Calculated properties

r²SCAN gives diffusion of the interstitial N along the coincidence interface of B20 CoSi(001) with Ti-terminated TiN(111) (coincidence-site match of 6:15 surface cells, θ = 0°, TiN strain 1.5%, -2.4%) (remark: this method missed its lab check; an idealized interface; the host has moments that may be an artifact; not relaxed in its magnetic state; r2SCAN probably overstates its magnetism; the interface was relaxed in a higher electronic state) a point-defect segregation energy from bulk CoSi (negative if exothermic) of -3.67 eV.